According to DFT-HSE06, MgLaIrGe2 (I-4m2) has a calculated band gap of 0.00 eV.
At the DFT-r2SCAN level, CrRhPd6 (P4/mmm) (-3% biaxial strain in the (110) plane, other dimensions held) (remark: doubtful) shows a calculated band gap of 0.00 eV.
At the DFT-HSE06 level, RhBiSe (P213) (+3% biaxial strain in the (111) plane) shows a calculated band gap of 0.44 eV.
According to BLYP, BaZnGa2Cd (I-4m2) has a calculated band gap of 0.00 eV.
At the HSE06+D3 level, CIN (Pmmn) (at 1.5 GPa) shows a calculated band gap of 4.94 eV.
According to DFT-HSE06, LaHfSbO6 (P312) has a calculated band gap of 5.23 eV.
According to DD-r²SCANH, HgCN2 (P21/c) (-0.5% biaxial strain in the (001) plane) has a calculated band gap of 3.62 eV.
At the DFT-HSE06 level, Au6Cd (R-3) shows a calculated band gap of 0.00 eV.
According to DSH, CuGaSTe (Cc) has a calculated band gap of 1.99 eV.
At the PBEsol+D3(BJ) level, MgBe2Zn3Te6 (P3m1) shows a calculated band gap of 1.61 eV.
According to HSE06+D3(BJ), C3H5Br5NNb (Pna21) (on the lattice of C3H5Cl5NNb) has a calculated band gap of 2.62 eV.
At the DFT-HSE06 level, PbCd3SeTe3 (Pmm2) shows a calculated band gap of 1.70 eV.
In experiments on Si0.5Ge0.5 (alloy, amorphous), the optical gap is 1.43 eV (film, hydrogenated a-Si,Ge:H, about 50 at.% Ge, magnetron sputtered, Tauc plot). At the DFT-r2SCAN level, SiGe (P-4m2) shows a calculated band gap of 0.59 eV.
At the HSEsol level, Na2SiSe3 (P21/c) (on the lattice of Ag2SiSe3) shows a calculated band gap of 3.15 eV.
At the DFT-HSE06 level, CaMg2As2O8 (R-3) shows a calculated band gap of 5.32 eV.
At the DFT-HSE06 level, Ta2NbGe3C6 (P3m1) shows a calculated band gap of 0.00 eV.
At the DFT-HSE06 level, Ca2In6Cd (P-3m1) shows a calculated band gap of 0.00 eV.
According to evGW@r²SCAN, Cd3ZnSe4 (P-43m) (on the lattice of Cd3ZnS4) has a calculated band gap of 2.27 eV.
At the optB88-vdW level, NbSSe (R3m) shows a calculated band gap of 0.00 eV.
According to DFT (LDA), Sc2OsAu (P4/mmm) has a calculated band gap of 0.00 eV.
At the DFT-HSE06 level, Ga6AlAsSb6 (Imm2) shows a calculated band gap of 0.87 eV.
At the evGW0@r²SCAN level, CdH12TeO9 (R3) shows a calculated band gap of 6.91 eV.
According to DFT (LDA), Mg2CdGeSe4 (Cm) has a calculated band gap of 0.00 eV.
According to evGW0@r²SCAN, Hf2TiSiC4 (P3m1) (P3m1 order with 10% unlike pairs) has a calculated band gap of 1.19 eV.